DFT results

Compound & Space group & Case & Method & Remark & Result \\
\hline
rupture of the Hf–O linkage of Hf(OH)$_3$–OSi(OH)$_3$ (a molecular model of hafnium silicate) on reaction with HCl in water & - & with 3 extra waters treated explicitly, 1 mol L⁻¹ preassembled etchant, metal first coordinates the incoming group & PBE0-D3(BJ)/SMD//B3LYP-D4 & this method missed its lab check; rough, as its top isn't a saddle; the metal has fewer neighbors than in many solids, so may react far more easily than its film; the metal may hold too few waters; ωB97M-V's barriers on metals are below measured ones; forms with a further bridge, which can be much lower, were left out & Δ‡G at 25 °C (greatest increase from the reactants or any preceding local minimum) 62.9 kJ/mol; log10 of the per-bond transition state theory rate in s⁻¹ at 25 °C with 1 M preformed etchant complex 1.8 \\
the reaction Rh(CH2CHCH2)2* → Rh(CH2CHCH2)* + CH2CHCH2* on Rh(211) & - & - & harmonic transition-state theory on RPBE//rev-vdW-DF2 & - & log10 k$_f$(200 °C) in s⁻¹ 13.0; log10 k$_f$(300 °C) in s⁻¹ 13.1; log10 k$_f$(400 °C) in s⁻¹ 13.1; log10 of the site-normalized backward rate constant in s⁻¹ at unit coverages, 300 °C 5.9 \\
cyclic adsorbate CH(SiI)CHCHCHCH on the Si termination of TiSi(210) (lattice constants a > c > b) & - & - & rev-vdW-DF2 & - & nearest-neighbour I_ads–Ti_surf distance 2.88 angstrom; shortest bond from adsorbate Si to surface Si 2.37 angstrom; nearest-neighbour Si_ads–Ti_surf distance 2.47 angstrom; length of the I–Si bond in the adsorbed state 2.71 angstrom; length of the Si–C bond in the adsorbed state 1.97 angstrom; largest C-C bond length inside the adsorbate 1.49 angstrom \\
amorphous Si$_3$N$_4$ with surface densities of 4.3 NH$_2$ and 4.3 NH per nm² & - & tetrakis(tert-butoxo)hafnium adsorbed on a full inhibitor layer of butanal (bound by butanal → C4H8O*; 0.9 per nm²), 1.16 nm² surface unit cell & transition-state theory on ωB97M-V//r2SCAN+rVV10 & not checked against measurements; crowded by its periodic images; one patch of a glass that a learned potential made; the slab has a lower form; with estimated vibrations & Arrhenius activation energy for molecular desorption (250 °C) 1.52 eV; lg(k$_{des}$/s⁻¹), molecular desorption, T = 150 °C 2.6; lg(k$_{des}$/s⁻¹), molecular desorption, T = 250 °C 6.1; lg(k$_{des}$/s⁻¹), molecular desorption, T = 350 °C 8.5 \\
aqueous equilibrium [TaO(OH)4(H2O)]⁻ + C3H4O4 ⇌ [TaO(C3H2O4)(OH)2(H2O)]⁻ + 2 H2O & - & ligand, in any protonation state: malonate & LC-ωPBE-D3(BJ)/SMD//B3LYP-D4 with no outer waters & not checked against measurements, and ωB97M-V/SMD's mean absolute error on binding constants is 8.1 log units & logarithmic equilibrium constant log K at 25 °C 13.2 \\
a free-standing (111) film of 5 cation layers cut from cubic (Fm-3m) HfO2 & - & bare, held to its symmetry & one-shot HSE06 on r2SCAN+rVV10 orbitals and geometries & not checked against measurements; keeps its phase only while its symmetry is held; the k-mesh can miss a band edge & electron affinity E$_{vac}$ − E$_C$ (bulk E$_C$, avg. of both faces) 2.44 eV \\
Al$_{0.67}$Sc$_{0.33}$N:Be (rock salt, 18.8 cation% Be, 6.25% of N sites vacant for charge compensation) & - & zero stress, one Al$_{23}$Sc$_{16}$Be$_9$N$_{45}$ special quasirandom structure (SQS) & r²SCAN & not checked against measurements & unit-cell dimension a 4.234 angstrom \\
Ge$_2$Ir$_2$La & P4/nmm & r2SCAN-relaxed structure & r2SCAN + Boltzmann transport with a constant mean free path & this method missed its lab check; a component's sign depends on the scattering that is assumed; so anisotropic that a polycrystal's value can lie far from the mean & ordinary low-field Hall coefficient R$_H$ for B ∥ a at 295 K (negative for electrons) 4.82 ×10⁻¹⁰ m³/C; low-field ordinary Hall coefficient R$_H$ at 295 K for B ∥ c 0.593 ×10⁻¹⁰ m³/C; direction-averaged ordinary low-field Hall coefficient R$_H$ at 295 K (negative for electrons) 3.41 ×10⁻¹⁰ m³/C \\
CH$_3$F adsorption complex on OH-covered amorphous Al$_2$O$_3$, with 7.2 OH groups/nm² & - & intact molecule, surface coverage 0.90 nm^-2 & r2SCAN+rVV10 & one small patch, and a learned potential made the glass; the surface is metastable, as it has a lower form & shortest interfacial F-Al bond, adsorbate F to substrate Al 2.04 angstrom; largest change in d(C–F) from the free to the adsorbed molecule 0.052 angstrom; largest change in d(C–H) from the free to the adsorbed molecule -0.006 angstrom \\
gas-phase dissociative electron attachment e⁻ + GaMe(NHMe) → Ga(NHMe) + CH3⁻ & - & - & B2GP-PLYP-D3(BJ)//ωB97X-D3(BJ) & not checked against measurements & thermodynamic threshold (T = 0 K) 1.16 eV \\
bond scission of adsorbed CH$_2$C(O)CHC(CH$_2$)O that gives CH$_2$C(O)CHC(CH)O* and H* on ruthenium (0001) & - & - & harmonic transition-state theory on RPBE//rev-vdW-DF2 & - & log10 k$_f$(200 °C) in s⁻¹ 2.9; log10 k$_f$(300 °C) in s⁻¹ 4.7; log10 k$_f$(400 °C) in s⁻¹ 6.0; log10 of the site-normalized backward rate constant in s⁻¹ at unit coverages, 300 °C 8.4 \\
Si adatom layer on Si/Ti-terminated Ti$_5$Si$_3$(0001) & - & 1.44 nm² surface supercell & RPBE//rev-vdW-DF2 & not checked against measurements; its magnetic state may differ from rev-vdW-DF2's; the program warned about an electronic state & average formation energy per adsorbate at a coverage of 0.7 nm⁻², relative to gas-phase SiH$_4$ and H$_2$ -0.11 eV; average formation energy per adsorbate at a coverage of 2.1 nm⁻², relative to gas-phase SiH$_4$ and H$_2$ -0.07 eV; average formation energy per adsorbate at a coverage of 4.2 nm⁻², relative to gas-phase SiH$_4$ and H$_2$ -0.10 eV; average formation energy per adsorbate at a coverage of 6.3 nm⁻², relative to gas-phase SiH$_4$ and H$_2$ -0.10 eV; average formation energy per adsorbate at a coverage of 16.7 nm⁻², relative to gas-phase SiH$_4$ and H$_2$ -0.09 eV \\
amorphous indium gallium zinc oxide with an atomic ratio of In:Ga:Zn = 1:3:2 & - & Ga atom (bonded to 4 O; 3.64 Å from the defect) at interstitial H (charge +1; as a hydroxyl; nearest metals Ga at 2.3 Å, Zn at 2.4 Å, Zn at 2.7 Å, Zn at 2.7 Å and Ga at 3.2 Å) & HSE06 on r2SCAN geometries & such values missed their lab check; a learned potential made the glass & C_Q(⁷¹Ga) 21.7 MHz \\
an adatom of Sb on free-standing monolayer 1T-SnS2 & - & - & HSE & depends on the cell's size; such values missed their lab check & (+/0) CTL above the VBM 2.04 eV; (+/0) CTL below the CBM 0.49 eV; defect level ε(+1/0) with respect to the vacuum level -5.40 eV \\
gaseous Hf(NCO)4 & - & name: tetrakis(isocyanato)hafnium & PBE0-D3(BJ)//ωB97X-D3(BJ) & not checked against measurements & VIE 10.61 eV; adiabatic ionization energy 10.53 eV; vertical electron affinity 0.81 eV; adiabatic electron affinity EA_ad 1.20 eV; vertical detachment energy (VDE) of the anion 2.63 eV \\
oxidative addition [Rh(Me-amd)(CO)$_2$] + HCl → [RhH(Me-amd)Cl(CO)$_2$] in the gas phase & - & Me-amd: N,N'-dimethylacetamidinate & ωB97X-D3(BJ) & a species has a lower, rearranged form; the path may end in a higher isomer of the product & Cl–H distance in the product (broken bond) 3.99 angstrom; Mayer bond order of the broken Cl-H bond in the product 0.06; Rh–Cl internuclear separation for the product's new bond 2.45 angstrom; BO_Mayer(Rh–Cl) of the new bond in the product 0.80; Rh–H internuclear separation for the product's new bond 1.54 angstrom; BO_Mayer(Rh–H) of the new bond in the product 0.86 \\
gas-phase dissociative electron attachment e⁻ + SiCl(OMe)3 → Si(OMe)3 + Cl⁻ & - & - & PBE0-D3(BJ)//ωB97X-D3(BJ) & not checked against measurements & thermodynamic threshold (T = 0 K) 1.53 eV \\
gas-phase reaction Ni(acac)2 + HF → NiF(acac) + Hacac & - & acac: acetylacetonato & transition-state theory on ωB97M-V//PBE0-D3(BJ) & not checked against measurements; the saddle lies below the separated products; unsure, as CCSD(T) disagrees; spin-contaminated; a ground state's spin is unsure; the products need a change of spin; the barrier from the reactants' complex may be much higher & log10 of the pseudo-first-order rate constant in s⁻¹ at 100 Pa of co-reactant and 200 °C -0.3; log10 of the pseudo-first-order rate constant in s⁻¹ at 100 Pa of co-reactant and 300 °C 0.3; log10 of the pseudo-first-order rate constant in s⁻¹ at 100 Pa of co-reactant and 400 °C 0.8 \\
amorphous indium gallium zinc oxide with an atomic ratio of In:Ga:Zn = 4:2:3 & - & O atom (bonded to 2 In, 1 Ga and 1 Zn; 2.81 Å from the defect) at interstitial H (charge -1; as a hydroxyl; nearest metals Zn at 2.7 Å, Ga at 2.7 Å, Zn at 2.7 Å, In at 2.8 Å and In at 3.0 Å) & LAK on r2SCAN geometries & such values missed their lab check; a learned potential made the glass; metals trap two of the electrons, and in HSE06 such forms are almost never as stable as charge +1; includes a lasting rearrangement of the glass & ¹⁷O C_Q 2.36 MHz \\
zinc-blende InP & F-43m & interstitial Ni & DD-RSH-CAM & a lower state may be missing; unreliable, as a larger cell changes the relaxation energy greatly; this method missed its lab check on levels & average vibrational quantum for electron capture by a centre of charge +2 26 meV \\
crystalline Cu & Fm-3m & etch reaction Cu(s) + 2 HCl(g) + 2 pyridine(g) → CuCl2(py)2(g) + H2(g) (py = pyridine) & RPBE//r2SCAN+rVV10 & only r2SCAN+rVV10 has a lab check's verdict & energy of the overall reaction per atom removed -0.23 eV \\
bare W(110) versus amorphous Si3N4 with 4.3 NH2 and 4.3 NH per nm² & - & initial uptake of AlCl3 after the inhibitor aniline (100 Pa; a full layer wherever it stays), precursor at 10 Pa & transition-state theory on optB88-vdW//r2SCAN+rVV10 (no better than guessing on published processes) & r2SCAN+rVV10 missed its lab check on sticking probabilities; first steps on ideal surfaces, not a film's selectivity; one patch of a glass that a learned potential made; the slab has a lower form; this approach missed its lab check on selectivity; uptake on Si3N4 may be too high; uptake on W(110) may be too high & base-10 logarithm of the uptake rate on W(110) relative to Si$_3$N$_4$ at 150 °C 0.0; base-10 logarithm of the uptake rate on W(110) relative to Si$_3$N$_4$ at 250 °C 0.0; base-10 logarithm of the uptake rate on W(110) relative to Si$_3$N$_4$ at 350 °C 0.0 \\
the gas-phase reaction InMe2(tBu) → InHMe2 + Me2C=CH2 & - & - & PBE0-D3(BJ) & not checked against measurements & one-step enthalpy of the transition state relative to the reactants at 298 K 147.6 kJ/mol; one-step activation entropy at 298 K and 1 bar -32 J/(mol K) \\
polar orthorhombic ZrO$_2$ (space group Pca2_1) with 3.12% of the cations replaced by Lu and 3.12% by Nb & - & 0 GPa, Zr$_{30}$LuNbO$_{64}$ quasirandom supercell, single configuration, single domain, 1-axis on the long axis, 3-axis on the polarization vector as defined from cubic fluorite & HSE & not checked against measurements & piezoelectric coefficient d$_{33}$ -1.6 pm/V; piezoelectric coefficient d$_{31}$ -5.2 pm/V; piezoelectric coefficient d$_{32}$ -2.5 pm/V; piezoelectric coefficient d$_{15}$ -4.4 pm/V; piezoelectric coefficient d$_{24}$ 7.6 pm/V; piezoelectric strain coefficient d33,f of a laterally clamped film, along c -3.69 pm/V \\